First-principles data

Calculations on the cleavage of the Si–H bond in the Si(GeH3)(SiH3)(OH)–H cluster model of SiGe by OH⁻ in aqueous solution (plus 3 explicit H2O, etchant conc. 1 M, proceeding associatively) with ωB97M-V/SMD//B3LYP-D4 (remark: this method missed its lab check) yield a relative Gibbs energy of the pre-reactive complex (25 °C, separated reactants as zero) of -13.6 kJ/mol, a Gibbs free energy difference ΔG at 25 °C of transition state 1 (Si-O formation accompanied by H transfer) with respect to the sum of the isolated reactants of 34.8 kJ/mol, a ΔG(separated reactants → intermediate adduct) at 25 °C of -1.3 kJ/mol, a G(TS2) − G(separated reactants) for Si–H cleavage with 2 H transfers at 25 °C of 36.9 kJ/mol and a Gibbs free energy of the product complex relative to the separated reactants at 25 °C of -86.0 kJ/mol.

Calculations on a freestanding (0001)-oriented α-Al2O3 (corundum structure, R-3c) film 4 cation layers thick (indices in the a, b, c = 4.8, 4.8, 13.0 Å setting, adsorbate-free) with r²SCAN+rVV10 (remark: the same calculation in HSE06 missed its lab check; the k-mesh can miss a band edge) yield an ionisation potential from the bulk valence band maximum averaged over the two faces of 6.65 eV.